Calculated properties

formula	space group	functional	modulus of rigidity [GPa]	modulus of elasticity [GPa]
Hg3CdTe4	P-43m	r2SCAN	14	37